DFT results

strontium titanium oxide (SrTiO3) (space group No. 221), on the lattice of SrSnO3
functional: DFT (PBEsol)
mean distance to the closest neighbouring atom: 2.196 Å
avg. NN distance at the Ti site (6 neighbors): 2.028 Å

Ag2Sc2TeSe3 (space group No. 42)
functional: hybrid DFT (HSE06)
calculated band gap Eg: 2.13 eV

strontium hafnium titanium oxide (Sr2HfTiO6) (space group No. 123)
functional: DFT (PBEsol)
volume per atom: 12.9 Å^3/atom

MgAl2S2Se2 (space group No. 109)
functional: DFT (PBE)
calculated band gap Eg: 1.93 eV

Ge3C (space group P-6m2)
functional: DFT (PBEsol)
volume per atom: 17.4 Å^3/atom

Sn2SSe (space group Amm2), at 0.5 GPa
functional: DFT (LDA)
volume per atom: 23.8 Å^3/atom

KCr4V3O12 (space group R-3)
functional: PBE+U
volume per atom: 10.6 Å^3/atom

aluminum oxide (Al2O3) (space group No. 160), +1.5% biaxial strain in the (0001) plane
functional: DFT (r2SCAN)
relative change in the (0001) interplanar spacing: -0.749 %

RbKH4N2 (space group No. 6), +1.5% uniaxial strain along [100]
functional: hybrid DFT (HSE06)
calculated minimum vertical band gap: 3.735 eV

WS2 (space group P63/mmc), +0.5% biaxial strain in the (0001) plane
functional: PBE+D3(BJ)
elastic strain energy: 0.742 meV/atom
mean biaxial stress (tension positive): 1.490 GPa

AlAsS2Se2 (space group No. 81), +2% uniaxial strain along [110], other dimensions held
functional: PBE+D3(BJ)
remark: doubtful: the differences between the cells may be largely numerical noise or rounding
hole effective mass mh* harmonically averaged over directions: 0.673 mₑ

hafnium zirconium nitride (Hf3ZrN2) (space group No. 38), -1.2% uniaxial strain along [001]
functional: DFT (PBEsol)
first-shell Hf bond distance (max.): 2.233 Å
⟨ε⊥⟩: 0.279 %